First-principles data

compound; symmetry; theory; maximum polar-mode LO frequency ω_LO [cm⁻¹]
triclinic ordered Ba0.5Sr0.5Si2O2N2; No. 1; r²SCAN; 1090
orthorhombic Cs7Au5O2; No. 71; r²SCAN; 531
NaNbS6; Cc; r²SCAN; 524
monoclinic CdSnAsP; No. 9; r2SCAN and r2SCAN+rVV10; 346
trigonal Ag2MnF6; No. 147; r2SCAN+U and HSE06; 659
tetragonal RbNaO; No. 129; r²SCAN; 402
sodalite-type Cd4Al6O12Te; -; r²SCAN; 889
trigonal BiPtSbO6; No. 163; r²SCAN; 656